Computed values

| Compound | Space group | Case | Method | Remark | Result |
|---|---|---|---|---|---|
| alpha-quartz silicon dioxide | P3_221 | complex of Si-site P and O-site C, net spin 1 μB at charge +2 and 2 μB at charge +1, in a metastable form at charge +1 | DD-r²SCAN | one charge is never the lowest (negative U); it has rearranged away from the named sites; the pair isn't bound at some charges; such values missed their lab check | Franck–Condon shift d_FC in charge state +2, from the geometry of charge state +1 2.18 eV; Franck–Condon shift d_FC in charge state +1, from the geometry of charge state +2 3.39 eV |
| wurtzite zinc(II) oxide | - | complex of an O vacancy defect and Zn-site Cu, net spin 1 μB at charge 0 and 0 μB at charge -1 | DD-r²SCAN | one charge is never the lowest (negative U); such values missed their lab check | Franck–Condon shift d_FC in charge state 0, from the geometry of charge state -1 1.09 eV; Huang–Rhys factor for lattice relaxation after the charge-state change -1 → 0, evaluated in charge state 0 59; effective phonon frequency ħΩ for charge state 0 in the 0/-1 configuration coordinate diagram 16 meV; Franck–Condon shift d_FC in charge state -1, from the geometry of charge state 0 1.13 eV; Huang–Rhys factor for lattice relaxation after the charge-state change 0 → -1, evaluated in charge state -1 45; effective phonon frequency ħΩ for charge state -1 in the 0/-1 configuration coordinate diagram 22 meV |
| w-aluminum nitride | - | Al-site Hf, net spin 1 μB at charge 0 and 2 μB at charge -1 | DFT (r2SCAN) | the spin is unsure; such values missed their lab check | Franck–Condon shift d_FC in charge state 0, from the geometry of charge state -1 0.96 eV; Huang–Rhys factor for lattice relaxation after the charge-state change -1 → 0, evaluated in charge state 0 24; effective phonon frequency ħΩ for charge state 0 in the 0/-1 configuration coordinate diagram 34 meV; Franck–Condon shift d_FC in charge state -1, from the geometry of charge state 0 0.79 eV; Huang–Rhys factor for lattice relaxation after the charge-state change 0 → -1, evaluated in charge state -1 19; effective phonon frequency ħΩ for charge state -1 in the 0/-1 configuration coordinate diagram 34 meV |
| wurtzite GaN | P63mc | Ca on Ga's site next to a vacancy of Ga, net spin 0 μB at charge 0 and 1 μB at charge -1 | HISS | a lower electronic state was found; such values missed their lab check | Franck–Condon shift d_FC in charge state 0, from the geometry of charge state -1 1.11 eV; Huang–Rhys factor for lattice relaxation after the charge-state change -1 → 0, evaluated in charge state 0 24; effective phonon frequency ħΩ for charge state 0 in the 0/-1 configuration coordinate diagram 43 meV; Franck–Condon shift d_FC in charge state -1, from the geometry of charge state 0 1.11 eV; Huang–Rhys factor for lattice relaxation after the charge-state change 0 → -1, evaluated in charge state -1 25; effective phonon frequency ħΩ for charge state -1 in the 0/-1 configuration coordinate diagram 40 meV |
| cubic boron nitride | - | N vacancy defect, net spin 1 μB at charge 0 and 0 μB at charge -1 | HISS | a lower electronic state was found; such values missed their lab check | Franck–Condon shift d_FC in charge state 0, from the geometry of charge state -1 1.90 eV; Huang–Rhys factor for lattice relaxation after the charge-state change -1 → 0, evaluated in charge state 0 25; effective phonon frequency ħΩ for charge state 0 in the 0/-1 configuration coordinate diagram 74 meV; Franck–Condon shift d_FC in charge state -1, from the geometry of charge state 0 1.48 eV; Huang–Rhys factor for lattice relaxation after the charge-state change 0 → -1, evaluated in charge state -1 19; effective phonon frequency ħΩ for charge state -1 in the 0/-1 configuration coordinate diagram 72 meV |
| α-quartz germanium oxide | - | Ge-site B, net spin 2 μB at charge +1 and 1 μB at charge 0, in a metastable form at charge 0 | HISS | the same atoms are lower as another defect; such values missed their lab check | Franck–Condon shift d_FC in charge state +1, from the geometry of charge state 0 1.31 eV; Huang–Rhys factor for lattice relaxation after the charge-state change 0 → +1, evaluated in charge state +1 30; effective phonon frequency ħΩ for charge state +1 in the +1/0 configuration coordinate diagram 39 meV; Franck–Condon shift d_FC in charge state 0, from the geometry of charge state +1 1.80 eV; Huang–Rhys factor for lattice relaxation after the charge-state change +1 → 0, evaluated in charge state 0 52; effective phonon frequency ħΩ for charge state 0 in the +1/0 configuration coordinate diagram 31 meV |
| 3C-silicon carbide | - | Si-site Cu, net spin 2 μB at charge -1 and 1 μB at charge -2 | HISS | the spin is unsure; such values missed their lab check | Franck–Condon shift d_FC in charge state -1, from the geometry of charge state -2 0.30 eV; Huang–Rhys factor for lattice relaxation after the charge-state change -2 → -1, evaluated in charge state -1 4.7; effective phonon frequency ħΩ for charge state -1 in the -1/-2 configuration coordinate diagram 55 meV; Franck–Condon shift d_FC in charge state -2, from the geometry of charge state -1 0.30 eV; Huang–Rhys factor for lattice relaxation after the charge-state change -1 → -2, evaluated in charge state -2 4.6; effective phonon frequency ħΩ for charge state -2 in the -1/-2 configuration coordinate diagram 56 meV |
| zinc-blende gallium(III) arsenide | F-43m | Ga-site Fe | r²SCAN with HSE06 band edges | unreliable, as a larger cell changes the relaxation energy greatly; this method missed its lab check on levels | Franck–Condon shift for electron capture at charge 0 0.13 eV |